DFT results

1. TiS [P-6m2], r2SCAN structure: PBEsol + Boltzmann transport with a constant mean free path (remark: the same calculation in r2SCAN missed its lab check) apparent carrier concentration from the magnitude of the mean Hall coefficient at 295 K 0.237 ×10²² cm⁻³, μH/λ at 295 K (mean free path λ in nm) 3.21 cm2/V·s
2. Zr-Pd compound Zr3Pd4 [R-3, No. 148], r2SCAN-optimized geometry: r²SCAN + spin-orbit coupling + Boltzmann transport with a constant mean free path (remark: the same calculation in r2SCAN missed its lab check) apparent carrier concentration from the magnitude of the mean Hall coefficient at 295 K 1.50 ×10²² cm⁻³, μH/λ at 295 K (mean free path λ in nm) 1.95 cm2/V·s